{"formula": "one Ar atom on free-standing monolayer 1H-MoSe2 with O in place of one Se of the upper face", "xc": "HSE06-D3(BJ) on r2SCAN+rVV10 geometries", "remark": "r2SCAN+rVV10 missed its lab check on the few such cases measured; bonds of the sheet break open; new bonds form within the sheet; assumes that the spin changes freely; partly strain, at r2SCAN+rVV10's lattice constant", "energy barrier for transmission through the membrane from the physisorbed state on the upper side [eV]": 8.23}